r2SCAN+U predicts that K2Cu9CdV6O26 [Pm, monoclinic] has a splitting of the conduction edge between the spins of 0.09 eV.